Simulation summary

r2SCAN meta-GGA gives a neutral Ag vacancy in Rb2AgAuH6 (I4/mmm) (40-atom cell) a net spin moment of the cell of 1 μB and a largest spin moment on one atom of 0.142 μB.
DFT (PBEsol) gives C₃HfTa₂V (P1) a density of states within about 0.4 eV of the Fermi level of 0.403 states/eV per atom and an energy of mixing from Ta2V2C3 and Ta2Hf2C3 in the C2/m structure of 44.46 meV/atom.
r2SCAN meta-GGA gives Al₂CO (I4̄2d) a formation energy of -1.47 eV per atom.
DFT (PBEsol) predicts that K2AuIBr4 (C2/m) (remark: doubtful) has a hole mass (harmonic mean over directions) of 0.130 m_e.
r2SCAN+rVV10 gives Bi₃O₆Sc (010) (P2₁/c) (9.2 Å film) an ionization potential of 5.57 eV.
r2SCAN meta-GGA predicts that a neutral Sc-on-In antisite (9-fold site) in Sc3Pd2In4 (P-6) (27-atom cell) has a density of states within about 0.4 eV of the Fermi level of 0.533 states/eV per atom.
DFT (PBEsol) gives a neutral Sn vacancy in CdMg₃O₈Sn₂ (C2/m) (28-atom cell, from the pure elements) a formation energy of 10.21 eV.
DFT-LDA gives post-perovskite MgO₃Si a calculated widest gap near the Fermi level of 5.169 eV and a calculated gap between filled and empty levels of 5.169 eV. Measurements on MgO3Si (enstatite, Pbca) find a band gap of 8.8 eV (300 K, normal-incidence specular reflectance).
r2SCAN+SOC predicts that V substituting for W in Nb4W2C5 (C2) (25% V) has a density of states within about 0.4 eV of the Fermi level of 0.393 states/eV per atom.
HSE06+D3 predicts that a freestanding sheet of Sb₆SeTe₈ (C2/m) (1 layer) has a calculated smallest direct gap of 1.192 eV.
DFT (PBEsol) predicts that the (110) surface of TaRuAu (I4mm) (4.7 Å film) has a surface energy of 1.99 J/m².
HSE06+D3(BJ) predicts that Te substituting for Br (site 3 of 3) in Br₃ClH₂Sc₂ (P3m1) (1 in 12) has a calculated widest gap near the Fermi level of 2.253 eV, a calculated gap between filled and empty levels of 0.000 eV, a net spin moment of the cell of 1 μB and a largest spin moment on one atom of 0.542 μB.
TASK predicts that CrGaMn (Fmm2) has a calculated band gap of 0.00 eV.
r2SCAN meta-GGA gives vanadium substituting for Si in orthorhombic MgN₂Si (1 in 8) a substitution energy of 1.57 eV.
TM gives MgAl2SeS3 (Cm) an energy of mixing from MgAl2Se4 and MgAl2S4 in the I-42m structure of 3.887 meV/atom.
DFT (PBEsol) predicts that AgCaLaSe₃ (P2₁/m) has a lowest optical phonon at the zone centre (negative if imaginary) of 38.83 cm⁻¹.
r2SCAN meta-GGA gives Bi₂PdY (100) (P4/nmm) (6.9 Å film) (remark: doubtful) a density of states within about 0.2 eV of the Fermi level of 0.730 states/eV per atom.
HSE06 hybrid DFT predicts that a neutral N vacancy (site 1 of 2) in In₆N₂P₃Sb (Pm) (24-atom cell, from the pure elements) (remark: doubtful: it includes the strain energy of another functional's geometry) has a formation energy of -0.11 eV.
PET-OMat-S (machine-learned potential) gives Ni₃Si (311) (Pm3̄m) (4.2 Å film) a surface energy of 2.13 J/m².
r2SCAN meta-GGA gives AgHf₃Mn₂ (110) (P4/mmm) (6.6 Å film) a net magnetic moment of 0.56 μB per atom.
HSE06+D3(BJ) gives a neutral Cl interstitial in ZrSHCl (R3m) (28-atom cell) (remark: doubtful) a net spin moment of the cell of 0.250 μB and a largest spin moment on one atom of 0.038 μB.
PBEsol+DMFT predicts that MgV4O10 (Amm2) has a largest lasting moment of a d shell in the paramagnet of 1.016 μB and a largest instantaneous moment of a d shell of 1.624 μB.
PET-OMAD-S (machine-learned potential) gives As₂Au₄CsRb (F222) (remark: doubtful: it relaxed to a cell whose proportions differ from the given one's by over 8%) a volume of 32.0 Å³ per atom.
DFT (PBEsol) gives a neutral Cu vacancy (site 1 of 2) in Al₂Cu₂PtRhTi₂ (P4̄m2) (32-atom cell) a density of states within about 0.4 eV of the Fermi level of 0.599 states/eV per atom.